NH₂NH* on CO-precovered Mo(110), 12.5 CO nm⁻², supercell area of 1.12 nm² by rev-vdW-DF2 -> d_min(N–Mo), adsorbate N to surface Mo 2.12 Å, N–H bond distance in the adsorbate 1.03 Å, N-N bond length of the adsorbed species 1.44 Å